Simulation summary

* beta-gallium monosulfide (space group P63/mmc, hexagonal), uniaxial strain ε = +3% along [11-20]: rVV10 (remark: without LO-TO splitting) top zone-centre optical mode 336 cm⁻¹ [expt.: unstrained GaS (β, P63/mmc): highest zone-centre phonon 359.9 cm⁻¹ (298 K, A1g mode, Raman)]